Sr<sub>2</sub>Ag<sub>4</sub>GaSn<sub>3</sub> (#21), Ba substituting for Sr (Ba<sub>Sr</sub>), 1 out of 6
functional: r2SCAN
substitution energy: -0.16 eV